step SiH3CH3* → SiH2CH3* + H* on EtCp-precovered NiSi(111) (Ni/Si termination, 1.9 EtCp nm⁻²), 1.54 nm² surface supercell; optB88-vdW//rev-vdW-DF2 (remark: the same calculation in rev-vdW-DF2 missed its lab check on clean surfaces' barriers; any barrier to entering the layer is left out; no saddle was found on the path); energy of the proposed path's top relative to the gas-phase reactant: -0.31 eV
decomposition of AlH3(N(CH3)3)* to AlH3* + N(CH3)3* on Mo(110) with a preadsorbed I layer of 5.3 nm⁻², 1.12 nm² surface supercell; optB88-vdW//rev-vdW-DF2 (remark: the same calculation in rev-vdW-DF2 missed its lab check on clean surfaces' barriers; the layer rearranges into a higher form than its reference, and a lower one may exist; no saddle, and the path may rise further); energy of the proposed path's top relative to the gas-phase reactant: -0.73 eV